First-principles data

r2SCAN gives an O vacancy with added 2 H near the interface of HfO2 on Ge(001) (0.4 Å into the amorphous HfO2 from interface 1, the upper (001) face of Ge against HfO2) (remark: one site in one model; one charge is only metastable; includes a wider rearrangement of the stack; the same calculation in HSE06 missed its lab check) a +1/0 trap level above the germanium valence band edge of -0.15 eV.

HSE06 predicts that interstitial H near the GeO2/Ge(110) interface (4.8 Å inside a-GeO2 from interface 2, O coordination number 1 (q = +1) and 1 (q = -1)) (remark: one site in one model; a metastable level; the H stays a proton, with its electrons on the stack's own atoms; its depth differs with its charge; this method missed its lab check) has a 0/-1 trap level above the germanium valence band edge of 0.47 eV, a trap depth below the Ge conduction band, 0/-1 transition of 0.19 eV, an ε(0/-1) − E_VBM, a-GeO2 of 3.80 eV and a CTL (0/-1) depth below the a-GeO2 CBM of 1.39 eV.